When a two-dimensional (2D) nanosheet of ordered SnTe0.5S0.5Se in P2/m, No. 10 (1 monolayer) is calculated with PBEsol+D3(BJ) (remark: doubtful), the work function is 5.0 eV. When ZnPb (110) in Pm-3m, No. 221 (15.5 Å thick film) is calculated with DFT-r2SCAN, the work function is 4.1 eV. We ran DFT-r2SCAN on a two-dimensional (2D) nanosheet of ordered Sn0.5Ge0.5STe0.5Se0.5 and found that its work function is 5.3 eV. When the (100) surface of rutile CrO2 in P42/mnm (6.6 Å film) is calculated with DFT (LDA), the work function is 6.3 eV. When a (100)-oriented slab of PdNiGeSi (around 8 Å in thickness, indices relative to the ordered structure's axes, outermost Ge exchanged for Zr) is calculated with DFT-PBE, the work function is 3.9 eV. We ran DFT-PBE on Ta2WSi6 (001) in C222, No. 21 (13.1 Å thick film) and found that its work function is 4.0 eV. We ran DFT (LDA) on a sheet of FeI2 in P-3m1 (4 layers) (remark: not the ground state) and found that its work function is 5.0 eV. We ran PW91 on face-centered tetragonal In (001) (11.4 Å thick film) and found that its work function is 3.9 eV. As measured, In (I4/mmm) has a work function of 4.02 eV. When the (11-20) surface of PdTeSe in P3m1 (7.9 Å film) is calculated with DFT-PBE, the work function is 4.7 eV. When a (001)-oriented slab of PtNi2 (thickness ≈ 12 Å, indexed as {110} in the underlying cubic cell, Cu substituted for the outermost Ni) is calculated with DFT-r2SCAN, the work function is 4.4 eV. When the (010) surface of PdNiSi2 in Pmn21 (10.7 Å film) is calculated with DFT-PBEsol, the work function is 4.8 eV. We ran DFT-PBE on a two-dimensional (2D) nanosheet of ordered Hf0.5Ti0.5SeTe in P2/m, No. 10 (1 monolayer) and found that its work function is 5.0 eV. We ran DFT-r2SCAN on a (10-10)-oriented slab of Sc2VN3 (thickness ≈ 8 Å, indexed as {211} in the underlying cubic cell) and found that its work function is 2.9 eV. We ran DFT (LDA) on the (110) surface of FeCoNi2 in Pmmm (6.0 Å film) and found that its work function is 5.1 eV. We ran WC on TiSi (010) in Cmmm, No. 65 (4.1 Å thick film) and found that its work function is 3.7 eV. When RuCoSi2 (001) in P2_1, No. 4 (9.1 Å thick film) is calculated with DFT (LDA), the work function is 4.8 eV. When a two-dimensional (2D) nanosheet of orthorhombic AgF2 (1 monolayer) is calculated with PBEsol+D3(BJ), the work function is 7.0 eV. We ran DFT-PBE on TiAl (11-20) in P-6m2, No. 187 (10.1 Å thick film) and found that its work function is 3.4 eV. When the (100) surface of Fe5Ni2 in C2/m (12.2 Å film) is calculated with DFT-PBE, the work function is 4.2 eV. We ran DFT-PBE on AlB2 (11-20) in P6/mmm, No. 191 (6.0 Å thick film) and found that its work function is 4.9 eV. When the (100) surface of TiNbO4 in I-4m2 (5.9 Å film) is calculated with DFT-PBEsol, the work function is 3.6 eV. When the (10-10) surface of CoAl in R-3m (5.4 Å film) is calculated with DFT-PBEsol, the work function is 4.3 eV. We ran DFT-PBEsol on a (11-20)-oriented slab of TiS (thickness ≈ 11 Å) and found that its work function is 3.6 eV. We ran DFT-PBE on YPbPS (110) in P4/mmm, No. 123 (11.6 Å thick film) (remark: doubtful) and found that its work function is 3.3 eV.